Simulation summary

With r²SCAN, we obtain for neutral H at an interstitial site (H_i) in Cu2Cd5 (#194) (28-atom supercell, Cd-rich conditions) (remark: doubtful: it includes the strain energy of another functional's geometry) an energy of formation of 0.48 eV.
With GGA-PBEsol, we obtain for a neutral Se-site vacancy (V_Se) (site 4 of 4) in Cd3SSe2 (#156) (36-atom simulation cell, with respect to the elemental phases) an energy of formation of 2.68 eV.
Calculations on a neutral Li interstitial in SnSiGe2 (P3m1) (36-atom cell, from the pure elements) with GGA-PBEsol yield an energy of formation of -0.30 eV.
Calculations on a neutral As-on-Al antisite in rock-salt AlAs (Fm-3m) (54-atom cell, Al-rich) with vdW-DF-cx (remark: doubtful: it includes the strain energy of another functional's geometry) yield an energy of formation of 1.58 eV.
With r²SCAN+D3(BJ)-ATM, we obtain for a neutral H-site vacancy (V_H) in Cu2H (#12) (36-atom supercell, H-rich conditions) (remark: doubtful: it includes the strain energy of another functional's geometry) an energy of formation of -0.20 eV.
With GGA-PBEsol, we obtain for a neutral Sn-site vacancy (V_Sn) (site 5 of 5) in ordered Si0.5Sn0.5 (#8) (30-atom supercell, Sn-rich conditions) an energy of formation of 0.10 eV.
With revPBE, we obtain for neutral Zn on the Cd site (Zn_Cd) (site 2 of 2) in MgCd2ZnO4 (#6) (32-atom simulation cell, with respect to the elemental phases) (remark: doubtful: it includes the strain energy of another functional's geometry) an energy of formation of -1.14 eV.
With GGA-PBEsol, we obtain for a neutral Li interstitial in GeSiO4 (C2221) (24-atom cell, from the pure elements) an energy of formation of -0.39 eV.
Calculations on neutral La on the Co site (La_Co) in LaCo2B2 (#139) (25-atom simulation cell, with respect to the elemental phases) with PET-OMat-S (machine-learned potential) yield an energy of formation of 6.42 eV.
With PBE+D3(BJ), we obtain for a neutral Se-on-Ge antisite in SnGeSe4 (P-3m1) (24-atom cell, from the pure elements) an energy of formation of 0.72 eV.
Calculations on a neutral Au-on-Ag antisite in Au3AgIn (P3m1) (30-atom cell, from the pure elements) with GGA-PBEsol (remark: doubtful) yield an energy of formation of 0.01 eV.
With LDA, we obtain for a neutral Al-site vacancy (V_Al) (site 1 of 2) in ScGaAl2O6 (#146) (40-atom simulation cell, with respect to the elemental phases) (remark: doubtful: it includes the strain energy of another functional's geometry) an energy of formation of 12.94 eV.